First-principles data

| crystal | symmetry | case | method | remark | ΔE relative to the B1 phase [meV/atom] |
|---|---|---|---|---|---|
| titanium nitride | No. 194 | started as P63/mmc | GFN1-xTB (tight binding) | doubtful: it relaxed to a cell whose proportions differ from the given one's by over 8% | 165.4 |
| strontium oxide | No. 194 | - | vdW-DF-cx | - | 126.5 |
| strontium telluride | No. 194 | - | LDA | doubtful: it includes the strain energy of another functional's geometry | 61.82 |
| magnesium oxide | No. 221 | - | PBEsol | - | 738.0 |